{"formula": "CaV2Ga4", "sg": "I4/mmm", "case": "(101) surface, 4.0 Å film", "xc": "hybrid DFT (HSE06)", "calculated band gap [eV]": 0.0}
{"formula": "orthorhombic Ni5Cu3Ru", "sg": "Imm2", "xc": "hybrid DFT (HSE06)", "remark": "doubtful: the cell isn't fully relaxed", "calculated band gap [eV]": 0.0}
{"formula": "CuRuO4", "case": "(010)-cut slab, about 9 Å thick ({100} on the underlying tetragonal axes)", "xc": "DFT (PBEsol)", "calculated band gap [eV]": 0.0}
{"formula": "(0 1 0) monoclinic VTi3C2N2 surface", "sg": "C2/m", "case": "4.5 Å film", "xc": "DFT (r2SCAN)", "calculated band gap [eV]": 0.0}
{"formula": "cubic Co6Hf2B", "sg": "Fm-3m", "xc": "DFT (r2SCAN)", "calculated band gap [eV]": 0.0}
{"formula": "Mg2ZnO3", "case": "(001) film, about 13 Å thick ({100} on the underlying cubic axes), with Cu for the outermost Zn", "xc": "HSE12s", "calculated band gap [eV]": 0.0}
{"formula": "(1 0 0) orthorhombic ZrCa2O4 surface", "sg": "Pbam", "case": "11.4 Å film", "xc": "r²SCAN+D3(BJ)-ATM", "calculated band gap [eV]": 3.1}
{"formula": "Ti8In", "sg": "I4/mmm", "case": "(100) surface, 17.7 Å film", "xc": "hybrid DFT (HSE06)", "calculated band gap [eV]": 0.0}